DFT results

dissociative attachment process e + SnH2Cl2 → H⁻ + SnHCl2 in the gas phase by B2GP-PLYP-D3(BJ)//ωB97X-D3(BJ) (remark: not checked against measurements) → thermodynamic energy threshold E_thr at 0 K 2.44 eV
gas-phase dissociative ionization e⁻ + LaCl2(OMe) → LaCl(OMe)⁺ + Cl + 2 e⁻ by r2SCAN-D4//ωB97X-D3(BJ) (remark: not checked against measurements) → thermodynamic energy threshold E_thr at 0 K 10.57 eV